First-principles data

Si2CN4 (Aea2), Ti on C's site / DFT-r2SCAN / shortest Ti–N separation, defect charge +2 1.78 angstrom / off-centre displacement of the Ti atom at charge +2 2.04 angstrom / shortest Ti–N separation, defect charge +1 1.73 angstrom / off-centre displacement of the Ti atom at charge +1 1.85 angstrom / shortest Ti–N separation, defect charge 0 1.74 angstrom / off-centre displacement of the Ti atom at charge 0 1.14 angstrom